MACE-MPA-0 (machine-learned potential) run on PtSiS (space group P2₁3) finished: volume = 17 Å³/atom
LDA run on Cd₅HgS₆ (space group Cm), neutral sulfur vacancy (site 3 of 6), 24 atoms per supercell, pure elements as reference (remark: doubtful: it includes the strain energy of another functional's geometry) finished: defect formation energy = 3.2 eV